First-principles data

Calculations on the replacement of H₂O by Cl⁻ in aqueous [IrCl₅(H₂O)]²⁻ to form [IrCl₆]³⁻ with PBE0-D3(BJ)/SMD//B3LYP-D4 with no outer waters (remark: the same calculation in ωB97M-V/SMD missed its lab check; the method's mean absolute error on like measurements is 8.8 log units) yield a log10 of the binding constant at 25 °C of -0.6.

With ωB97M-V/SMD//B3LYP-D4 with no outer waters, we obtain for the aqueous equilibrium [Ni(H2O)6]²⁺ + CO3²⁻ ⇌ [Ni(CO3)(H2O)4] + 2 H2O (ligand, in any protonation state: carbonate) (remark: this method missed its lab check; the method's mean absolute error on like measurements is 8.1 log units) a log10 of the binding constant at 25 °C of 17.5 and a standard Gibbs energy of reaction at 25 °C of -99.9 kJ/mol.